Simulation summary

Calculations on a neutral Bi vacancy (V_Bi) in Bi₂CaO₆ (space group P4₂/mnm) (36-atom cell, from the pure elements) with r2SCAN+rVV10 (remark: doubtful: it includes the strain energy of another functional's geometry) yield a defect formation energy of 10.69 eV.
Calculations on the (010) surface plane of Cs₂PdSb₂ (space group Cmcm) (22.6 Å film) with HLE17 yield a theoretical band gap of 1.02 eV.
With HSE, we obtain for Ba₄F₄Na₄S₃Se (space group I4mm) a theoretical band gap of 4.15 eV.
With HSE, we obtain for a neutral N vacancy (V_N) in MoN₃W₂ (space group C2) (36-atom cell, from the pure elements) (remark: doubtful: it includes the strain energy of another functional's geometry) a defect formation energy of -0.47 eV.
Calculations on Mo₂S₃Se₃V (space group Cm) with DFT-LDA yield a density of states within about 0.2 eV of the Fermi level of 0.407 states/eV per atom.
Calculations on Cd substituting for Hg in cinnabar (HgS) (space group P3221) (16.7% Cd) with SCAN0 yield a theoretical widest gap near the Fermi level of 3.227 eV and a theoretical gap between filled and empty levels of 3.227 eV. Experiment gives undoped HgS (P3121) a band gap of 2.0 eV (red form).
Calculations on In₅ScTi₄ (space group P4/mmm) with GGA-PBEsol (remark: without LO-TO splitting) yield a top optical phonon of 236 cm⁻¹.
Calculations on a substitutional Sb impurity at the Cd site (Sb_Cd) in Ag₂CdSSe₃Si (space group Cm) (1 in 4) with DFT-LDA (remark: doubtful) yield a net spin moment of the cell of 0.216 μB and a largest spin moment on one atom of 0.132 μB.
With GGA-PBEsol, we obtain for a substitutional Ga impurity at the Sn site (Ga_Sn) in Cu₄SnZn (space group F4̄3m) (1 in 4) a density of states within about 0.4 eV of the Fermi level of 0.323 states/eV per atom.
Calculations on the (110) surface plane of MoPdTi₂ (space group Fm3̄m) (6.6 Å film) with r²SCAN yield a work function of 4.47 eV.
Calculations on the (100) surface plane of CaFeGe₂Ir (space group I4̄m2) (6.1 Å film) with r²SCAN yield a work function of 4.03 eV.
Calculations on the (001) surface plane of AuNb₄ (space group C2/m) (16.2 Å film) with HSE (remark: doubtful: it includes the strain energy of another functional's geometry) yield a surface energy of 2.29 J/m².
With SevenNet-0+D3(BJ) (machine-learned potential), we obtain for a neutral Si-on-Ge antisite in GeSiO4 (space group Pc) (24-atom cell, from the pure elements) a defect formation energy of -3.50 eV.
With optPBE-vdW, we obtain for the (001) surface plane of In₆YZr₅ (space group Immm) (20.0 Å film) a work function of 4.04 eV.
With HSE, we obtain for a sheet of CoPtSe4 (space group P2/m) (3 layers) a theoretical band gap of 0.00 eV.
With WC, we obtain for the (100) surface plane of AlLa₂Si (space group P2₁/m) (5.8 Å film) (remark: doubtful: it includes the strain energy of another functional's geometry) a surface energy of 1.09 J/m².
With TASK, we obtain for AlAs₄In₃ (space group Amm2) a theoretical widest gap near the Fermi level of 1.187 eV and a theoretical gap between filled and empty levels of 1.187 eV.
With HISS, we obtain for a substitutional La impurity at the Y site (La_Y) in Ge₃InPd₄Y₂ (space group C222) (1 in 6) a density of states within about 0.4 eV of the Fermi level of 0.434 states/eV per atom.
Calculations on the (110) surface plane of Ir₅V₄W (space group P4/mmm) (7.7 Å film) with HISS yield a work function of 4.95 eV.
Calculations on Mn2Ni3 (space group C2/m) with GGA-PBEsol yield a volume of 10.4 Å³ per atom.
With GGA-PBEsol, we obtain for NbWCrN3 (space group Cm) a density of states within about 0.4 eV of the Fermi level of 0.309 states/eV per atom and a largest spin moment on one atom of 2.218 μB.
With HSE, we obtain for a neutral N interstitial in Sc3AgIn2 (space group P4/mmm) (24-atom cell, from the pure elements) (remark: doubtful: it includes the strain energy of another functional's geometry) a defect formation energy of -1.75 eV.
Calculations on Cs₂F₄H₂Si (space group C2/m) with optB88-vdW yield a mean electron mass of 0.70 electron masses.
With r²SCAN, we obtain for the (100) surface of EuAu2Ge2 (space group I4/mmm) (8.8 Å film) (remark: doubtful: it includes the strain energy of another functional's geometry) a surface energy of 0.90 J/m².
With HSE, we obtain for the (001) surface plane of Lu₂O₅Ti (space group Cmcm) (5.1 Å film) a surface energy of 1.51 J/m².
With r²SCAN, we obtain for the (101) surface plane of AgCu₅Zn₄ (space group P4/mmm) (8.6 Å film) (remark: doubtful: the k-mesh, or the interpolation on it, may be too coarse) a density of states within about 0.2 eV of the Fermi level of 0.308 states/eV per atom.
With vdW-DF3-opt1, we obtain for the (100) surface plane of BeNaP (space group P4/nmm) (5.6 Å film) an ionization potential of 3.94 eV.
Calculations on a sheet of ZrS2Br2 (space group P-1) (4 layers) with r2SCAN+D3(BJ)-ATM yield an electron affinity of 4.60 eV.
Calculations on the (112̄0) surface plane of AuBa₂IO₂ (space group R3̄m) (10.8 Å film) with GGA-PBEsol yield an ionization potential of 3.80 eV.
With GGA-PBEsol, we obtain for La₂NiRu₃ (space group R3̄m) a density of states within about 0.4 eV of the Fermi level of 0.945 states/eV per atom.
Calculations on the (110) surface plane of IrMn₂Si (space group F4̄3m) (6.1 Å film) with HISS yield a density of states within about 0.2 eV of the Fermi level of 0.325 states/eV per atom, a spin polarisation near the Fermi level of -15.02 % and a largest spin moment on one atom of 4.217 μB.
With GGA-PBEsol, we obtain for a sheet of In2Te3 an ionization potential of 5.10 eV.